We ran DFT-PBEsol on an Os_Fe center (next to 12 Fe and 2 Si) in diiron silicide in #123 (1 of 16 replaced) and found that its D(E) averaged from about 0.4 eV below to about 0.4 eV above EF is 0.758 states/eV per atom, its spin polarisation in the vicinity of the Fermi level is 14.56 % and its highest spin moment of any atom is 2.552 Bohr magnetons.
When a neutral Zr vacancy in Zr4Ru in I4/m (25-atom cell) is calculated with r2SCAN+rVV10, the D(E) averaged from about 0.4 eV below to about 0.4 eV above EF is 0.983 states/eV per atom.
We ran HISS+SOC on silver gallium ditelluride(11-20) surface in #160 (d_slab = 11.1 Å) and found that its computed energy gap is 1.00 eV. As measured, bulk AgGaTe2 (chalcopyrite, I-42d) has a band gap of 1.32 eV (direct).
We ran DFT-PBEsol on Ga2NP in #1 (remark: doubtful: it relaxed to a cell whose proportions differ from the given one's by over 8%) and found that its orientationally averaged effective hole mass (harmonic average) is 0.430 m_0.
When a neutral Sc interstitial in Mg2ScSbO6 in R3 (40-atom cell) is calculated with DFT-PBEsol, the computed E_gap (HOMO-LUMO) is 0.000 eV.
We ran DFT-PBEsol on a Sn_Sb center in Ca2Pd3Sb in #194 (1 of 6 replaced) and found that its D(E) averaged from about 0.4 eV below to about 0.4 eV above EF is 0.480 states/eV per atom.
We ran r2SCAN+D3(BJ) on YB(100) surface in #63 (d_slab = 5.3 Å) and found that its D(E) averaged from about 0.2 eV below to about 0.2 eV above EF is 0.638 states/eV per atom.
When the (100) surface of Fe7Co in I4/mmm (4.0 Å film) is calculated with PBEsol+SOC, the WF is 4.85 eV.
We ran DFT-r2SCAN on Mg2CdHgTe3Se in P1 and found that its orientationally averaged effective hole mass (harmonic average) is 0.331 m_0, its polycrystalline shear modulus in the Voigt-Reuss-Hill approximation is 14.38 GPa, its Young's modulus E in the Hill approximation is 38.62 GPa, its Mg2CdHgTe4–Mg2CdHgSe4 mixing energy (I-4 endmembers as reference) is 6.424 meV per atom, its VRH Poisson's ratio is 0.343 and its longitudinal sound speed in the polycrystalline material is 3.394 km/s.
When Cd3HgZn4S8 in #6 is calculated with MS0, the computed max. energy gap near EF is 1.435 eV and the computed E_gap (HOMO-LUMO) is 1.435 eV.
We ran DFT-r2SCAN on Cu2Al in #63 and found that its atomic volume is 12.3 Å^3/atom.
We ran SevenNet-0 (machine-learned potential) on a Bi_Pt center in PtSbTe in #198 (1 of 8 replaced) and found that its substitution energy E_sub is 1.45 eV.
When HfZrAg2(110) surface in #99 (d_slab = 12.1 Å) is calculated with r2SCAN+SOC, the D(E) averaged from about 0.2 eV below to about 0.2 eV above EF is 0.645 states/eV per atom.
When a thin film exposing the (110) face of zirconium oxide (t ≈ 7 Å, outermost Zr atoms replaced with Sn) is calculated with DFT-PBEsol, the conduction band minimum below the vacuum level is 4.21 eV.
We ran optB86b-vdW on Sc2SbBi in #194 (remark: doubtful: it includes the strain energy of another functional's geometry) and found that its formation energy is -0.86 eV atom⁻¹.
We ran DFT-r2SCAN on a neutral V_Ir center (8-fold site) in La3Ir3Ga2 in #11 (32-atom simulation cell) and found that its average outward breathing displacement of the defect's nearest neighbours is 0.052 angstrom and its maximum change in position of a host atom is 0.134 angstrom.
We ran BEEF-vdW on S substituting for Te (site 2 of 2) in Pd13Te3 in Fd-3m (1 in 6) and found that its D(E) averaged from about 0.4 eV below to about 0.4 eV above EF is 0.642 states/eV per atom.
When SnGeSi10 in P3m1 is calculated with DFT-r2SCAN, the lattice parameter a is 3.926 angstrom and the unit-cell edge length c is 19.27 angstrom.
We ran HSE12 on Al2BAs3 in #44 and found that its computed energy gap is 1.67 eV.
When Sr2ZnO3 in #71 is calculated with DD-PBE0, the computed max. energy gap near EF is 3.112 eV and the computed E_gap (HOMO-LUMO) is 3.112 eV.
We ran DFT-PBEsol on HfZrN2 in Pmmn and found that its Debye temperature from elastic constants is 583.0 K.
When Sc4InBiN2(11-20) surface in #187 (d_slab = 4.9 Å) is calculated with DFT-HSE06, the WF is 3.55 eV.
We ran DFT (LDA) on a Ga_Co center (site 2 of 2) in RhCo2Ni3Al6 in #38 (1 of 4 replaced) and found that its D(E) averaged from about 0.4 eV below to about 0.4 eV above EF is 0.495 states/eV per atom, its spin polarisation in the vicinity of the Fermi level is -1.83 %, its M_tot per cell is 0.930 Bohr magnetons and its highest spin moment of any atom is 0.296 Bohr magnetons.
We ran r2SCAN+D3(BJ)-ATM on a Sc_Sr center in distrontium stannate in #138 (1 of 8 replaced) and found that its substitution energy E_sub is 0.81 eV.